First-principles data

## amorphous In-Zn-O with In:Zn = 1:3, O atom (bonded to 2 In and 1 Zn; 3.83 Å from the defect) at interstitial H (charge -1; as a hydroxyl; nearest metals Zn at 2.0 Å, Zn at 2.2 Å, Zn at 2.6 Å, In at 2.6 Å and Zn at 2.7 Å)
DFT-r2SCAN results
remark: not checked against measurements; a learned potential made the glass; it may ionize in a larger cell; metals trap two of the electrons, and in HSE06 such forms are almost never as stable as charge +1; without the cell's charged background, about 0.2 eV higher per unit of positive charge; with the core hole its sign may differ
initial-state O 1s core-level binding energy shift relative to the O average in the defect-free film: -0.16 eV
O 1s binding energy shift in the initial-state approximation, relative to the same atom without the defect: 0.06 eV

## bare Ru(0001) surface, reaction Ru(EtCp)2 → C14H17Ru* + H* (by C-H scission; Ru(EtCp)2 = bis(ethylcyclopentadienyl)ruthenium) at a full inhibitor layer of pivalic acid (bound by tBuCOOH → C5H9O2* + ½ H2; 3.8 per nm²), A = 1.57 nm² per cell
rev-vdW-DF2//r2SCAN+rVV10 results
remark: not checked against measurements; an unconfirmed saddle; the inhibitors move aside, over an unknown barrier
E$_{TS}$ relative to the separated reactants: 0.78 eV
reaction barrier from the adsorbed state: 1.36 eV
ΔE‡ shift of the TS level by the inhibitor (inhibited − uninhibited, best site on each): 2.61 eV

## t-ZrO$_{2}$:Zn (P42/nmc) with 3.12% Zn on the cation sublattice and 1.56% charge-compensating V_O on the O sublattice, ε$_{xx}$ = ε$_{yy}$ = -2% referred to the polar phase's (001) plane, this phase's own lowest-energy orientation, one SQS realization, Zr$_{31}$ZnO$_{63}$
r2SCAN+rVV10 results
theoretical density: 6.077 g/cm^3
effective frequency of the polar lattice vibrations: 218 cm⁻¹

## amorphous In-Ga-O with In:Ga = 1:5, O atom (bonded to 1 In and 2 Ga; 3.73 Å from the defect) at interstitial H (charge -1; as H on metal; nearest metals Ga at 1.5 Å, Ga at 2.8 Å, Ga at 3.1 Å, Ga at 3.3 Å and In at 3.4 Å)
DFT-r2SCAN results
remark: not checked against measurements; a learned potential made the glass; usually not the lowest form at this charge; without the cell's charged background, about 0.2 eV higher per unit of positive charge; with the core hole its sign may differ
initial-state O 1s core-level binding energy shift relative to the O average in the defect-free film: 0.23 eV
O 1s binding energy shift in the initial-state approximation, relative to the same atom without the defect: 0.04 eV

## amorphous Ta2O5 with 4.7 OH per nm², bis(ethylcyclopentadienyl)ruthenium adsorbed on a full inhibitor layer of (dimethylamino)trimethylsilane (bound by SiMe3(NMe2) + H* → SiC3H9* + C2H7N; 3.9 per nm²), less one molecule per cell,, 1.27 nm² cell, gas at 10 Pa
transition-state theory on r2SCAN+rVV10 results
remark: not checked against measurements; crowded by its periodic images; one patch of a glass that a learned potential made; the slab has a lower form; with estimated vibrations
base-10 logarithm of the equilibrium fractional coverage of the intact adsorbate at 250 °C, without reactions: -8.2

## gas-phase negative ion formation via e⁻ + HfClBr$_{2}$ → HfBr$_{2}$ + Cl⁻
B2GP-PLYP-D3(BJ)//ωB97X-D3(BJ) results
remark: not checked against measurements
E$_{th}$ (thermochemical, 0 K): 1.69 eV

## amorphous InGaZnO$_{4}$, O atom (bonded to 3 In and 1 Zn; 2.79 Å from the defect) at interstitial H (charge -1; as H on metal; nearest metals In at 2.1 Å, In at 2.1 Å, Zn at 2.7 Å, Ga at 2.7 Å and In at 2.7 Å)
DFT-r2SCAN results
remark: not checked against measurements; a learned potential made the glass; usually not the lowest form at this charge; without the cell's charged background, about 0.2 eV higher per unit of positive charge; with the core hole its sign may differ
initial-state O 1s core-level binding energy shift relative to the O average in the defect-free film: 0.17 eV
O 1s binding energy shift in the initial-state approximation, relative to the same atom without the defect: -0.16 eV

## HfO$_{2}$(001) (monoclinic, hydroxylated, bridging OH at 7.6 nm⁻²), reacted SiMe3Cl (split into C3H9Si (on O) and Cl (on Hf)), adsorbate coverage of 0.95 per nm²
r2SCAN on r2SCAN+rVV10 geometries results
remark: other products may be lower
change in the vacuum energy level from the adsorbate-free to the adsorbate-covered surface: -0.14 eV

## beta-Si3N4 (space group P63/m), La on Si's site
r2SCAN with HSE06 band edges results
remark: a further charge may be stable; this method missed its lab check
most positive stable charge state: 0.00 e
lowest value of q among the stable charge states: -1 e

## isolated Ni⁰–Ta⁰ atom pair, lowest-energy electronic solution found, head-on encounter, energy as E$_{CM}$
scalar-relativistic PBE0 results
remark: not checked against measurements
apsis of the collision at 300 eV: 0.847 Å
apsis of the collision at 1000 eV: 0.643 Å
apsis of the collision at 3000 eV: 0.469 Å

## aqueous cleavage of the Si-F bond of Si(OSiH3)3-F (a cluster model of fluorinated SiO2) by NH3, with 3 extra explicit water molecules and 1 M etchant, via an associative route
LC-ωPBE-D3(BJ)/SMD//B3LYP-D4 results
remark: this method missed its lab check; the change with temperature is unreliable
log10 of the per-bond transition state theory rate in s⁻¹ at 80 °C in 1 M etchant: -2.2

## HO$_{2}$⁻-mediated Ge–Ge bond oxidation of the Ge model cluster GeH$_{2}$(OH)–GeH$_{3}$ in water, etchant conc. 1 M, single-step oxidation, 3 added explicit H₂O
ωB97M-V/SMD//B3LYP-D4 results
remark: this method missed its lab check
G$_{rel}$ of the reactant complex (RC) at 25 °C, with the infinitely separated reactants set to zero: 14.5 kJ mol⁻¹
Gibbs energy of the transition state relative to the separated reactants (2 Ge-O bonds form, Ge-Ge breaks, O-O breaks and H transfer, 25 °C): 86.0 kJ/mol
relative free energy of the product complex (PC) at 25 °C, with the sum of the isolated reactants set to zero: -350.2 kJ mol⁻¹

## Sc(CH$_{3}$)Cl$_{2}$ + H → ScCl$_{2}$ + CH$_{4}$ reaction with all species adsorbed on Al/Sc-terminated Al$_{3}$Sc(111)
optB88-vdW//rev-vdW-DF2 results
remark: the same calculation in rev-vdW-DF2 missed its lab check; the saddle is only one stage's, and another may be higher; DFT didn't follow the whole path
energy barrier measured from the isolated adsorbed reactants: 0.83 eV

## amorphous phase of In-Ga-Zn-O with 3:1:1 cation stoichiometry, In atom (bonded to 6 O at 2.11 to 2.34 Å), melt-quench model no. 4, without defects
DFT-r2SCAN results
remark: such values missed their lab check, which had only other elements; a learned potential made the glass; the sign means little, as η is near 1
¹¹⁵In quadrupole coupling C_Q (eQV_zz/h): -174 MHz
EFG tensor asymmetry: 0.94

## a-MgSiO$_{3}$, reaction Si-O + NH3 → Si-NH2 + H-O of one molecule with one Si-O bond, for cleavage of an individual 1.65 Å Si–O bond chosen for a low-lying transition state, target Si bearing 4 O, departing O shared by 1 Si and 2 Mg at 93° and 113° to that bond
PBE0-D3(BJ) on r2SCAN+rVV10 geometries results
remark: barely checked against measurements; a learned potential made the glass; other bonds change too; probably about 0.2 eV too low, to judge by coupled cluster on molecules; the search is unsure in glasses with a metal; the highest of 2 saddles
ΔE‡ (relative to the separated gas molecule and glass): 0.91 eV

## an O vacancy near the interface of amorphous Al2O3 on amorphous InGaZnO4, 0.2 Å into the amorphous InGaZnO4 from interface 1, at a site bonded to 1 Al + 1 Ga + 1 Zn
DFT-HSE06 results
remark: one site in one model; one charge is only metastable; the glass itself may hold the carrier; a lower structure may be missing; this method missed its lab check
Fermi level above the amorphous Al$_{2}$O$_{3}$ VBM at which charge states +2 and 0 have equal formation energy: 2.32 eV
(+2/0) charge transition level below the CBM of amorphous Al$_{2}$O$_{3}$: 3.12 eV

## Si$_{0.5}$Ge$_{0.5}$(100)(2×1) with two H per dimer (one on each atom), etch step (*Ge)(*Si)Si(OH)2 + H2O(g) → (*Ge)Si(OH)3 + *SiH (H2O breaking the Si-Si back bond; once the site has reacted with 1 H2O), at the Si that starts bonded to O at 1.64, O at 1.65, Si at 2.36 and Ge at 2.41 Å, whose 2.36 Å bond breaks, 1.22 nm² cell
r2SCAN+rVV10 results
remark: one random arrangement of the alloy
ΔE$_{ZPE}$, adsorbed reactant to TS: -0.03 eV
zero-point vibrational energy (ZPVE) contribution to the transition state energy relative to isolated reactants: 0.08 eV
ZPE correction to the reactant adsorption energy: 0.1 eV
ZPE(product) − ZPE(separated reactants): 0.02 eV

## CH$_{3}$C(CH$_{3}$)N adsorbed on (10$\bar{1}$1)-oriented ε-TaN terminated by nitrogen atoms
rev-vdW-DF2 results
shortest C-Ta distance (adsorbate C, surface Ta): 2.36 Å
shortest N-Ta distance (adsorbate N, surface Ta): 2.09 Å
C–C bond distance in the adsorbate: 1.51 Å
carbon–nitrogen bond length in the adsorbate: 1.40 Å

## Si(110) surface with H termination, reaction SiH3(g) + H* → SiH4(g) (abstraction by a radical) at a surface Si atom, A = 1.25 nm² per surface cell
HSE06-D3(BJ)//r2SCAN+rVV10 with a CCSD(T) cluster correction results
remark: not checked against measurements; the surface has already gained unpaired spins
energy of adsorption before reaction, with negative values for bound states: -0.10 eV

## product complex for the gas-phase ligand-exchange reaction Ga(C$_{2}$H$_{5}$)$_{3}$ + BH$_{3}$ → GaH(C$_{2}$H$_{5}$)$_{2}$ + BH$_{2}$CH$_{2}$CH$_{3}$, in the singlet electronic state
PW6B95-D3(BJ)//ωB97X-D3(BJ) results
remark: not checked against measurements
H(298 K) − ΣH(free reactants, 298 K): -158.8 kJ mol⁻¹

## freestanding (101)-oriented Hf$_{0.5}$Zr$_{0.5}$O$_{2}$ thin film 8 cation layers thick, cut from the ferroelectric orthorhombic Pca2_1 phase, polar along c, Hf and Zr ordered in alternate layers, after adsorption of 4 H$_{2}$O on each face of the 37 Å² cell
PBEsol on r2SCAN+rVV10 geometries results
remark: not checked against measurements; includes the effect of the field from its faces' net charge; it may have no barrier to the lower form; only metastable
slab energy in excess of the bulk crystal and free H$_{2}$O at 0 K, divided by the total area of both surfaces: -0.430 J m⁻²
E − E$_{ref}$ (ref.: bulk monoclinic P21/c with isolated H$_{2}$O at 0 K): -68.4 meV per cation

## α-quartz SiO2(0001) with 9.7 F per nm², surface F atom (bonded to Si; 0.9 Å below the surface's top heavy atom; one of 7 alike)
r2SCAN+rVV10 results
d(F–Si): 1.57 Å

## SiH$_{2}$I on Si-terminated tetragonal WSi$_{2}$(112)
rev-vdW-DF2 results
remark: some starts fell apart, so it may be short-lived
shortest adsorbate-surface Si-Si bond length: 2.35 Å
silicon–hydrogen bond length in the adsorbate: 1.50 Å
silicon–iodine bond length in the adsorbate: 2.49 Å

## gaseous Hf(NH2)2, name: diamidohafnium
r2SCAN-D4//ωB97X-D3(BJ) results
remark: not checked against measurements; the spin-orbit correction may lower a closed shell slightly too much; more diffuse functions might bind the anion more
electron affinity (adiabatic): 0.43 eV

## one V atom on free-standing monolayer h-BN with a six-atom hole (one ring) whose 6 rim atoms each carry one H
RPBE on r2SCAN+rVV10 geometries results
remark: not checked against measurements
through-sheet diffusion barrier from where the atom lands: 0.52 eV

## polar o-ZrO$_{2}$ with 18.8% of the cations replaced by Cr and 4.69% of the O sites left vacant as compensation, σ = 0, single SQS configuration, Zr$_{26}$Cr$_{6}$O$_{61}$
r2SCAN+rVV10 results
remark: the polar phase is strongly distorted
volume per cation site: 33.13 Å3
mean polar displacement of the anions from their fluorite sites: 0.182 Å
net spin moment per supercell from a spin-parallel start: 18 μB

## reaction Ti(N(CH3)2)2Cl* → Ti(N(CH3)2)2* + Cl* on Si-terminated C49-TiSi2(021) (axes a < c < b)
rev-vdW-DF2 results
remark: this method puts whole depositions too far uphill
ΔE$_{rxn}$ (species adsorbed separately): -0.03 eV

## reaction Mo(cyclo[CCHCHCHCHCH])(C6H6)* → Mo(C6H6)* + cyclo[CCHCHCHCHCH]* on Mo/N-terminated β-Mo2N(001)
RPBE//rev-vdW-DF2 results
remark: this method puts whole depositions too far uphill
ΔE$_{rxn}$ (species adsorbed separately): 0.11 eV

## an isolated pair of neutral O and In atoms, lowest electronic state found, spin-unrestricted
scalar-relativistic r2SCAN results
⟨S²⟩ at 1.8 Å: 0.76

## gaseous MoO(OMe)⁻, triplet, anion of: methoxooxomolybdenum
PBE0-D3(BJ)//ωB97X-D3(BJ) results
remark: the singlet is spin-contaminated, so the true gap is probably about twice this
singlet–triplet electronic energy gap (E$_{S}$ − E$_{T}$): 0.28 eV

## [Co(H$_{2}$O)$_{6}$]³⁺(aq) + Cl⁻(aq) ⇌ [CoCl(H$_{2}$O)$_{5}$]²⁺(aq) + H$_{2}$O
ωB97M-V/SMD//B3LYP-D4 with no outer waters results
remark: this method missed its lab check; the method's mean absolute error on like measurements is 8.1 log units
common logarithm of the equilibrium binding constant at 25 °C: 14.4
standard reaction free energy ΔG° at 25 °C: -82.4 kJ mol⁻¹

## W atom at an interstitial site inside a suspended 2H-WTe$_{2}$ monolayer
rev-vdW-DF2 results
remark: such values missed their lab check
(2−/−) defect level above the top of the valence band: 1.79 eV
(2−/−) defect level below the bottom of the conduction band: -0.69 eV
position of the -1/-2 defect transition level relative to E$_{vac}$: -3.11 eV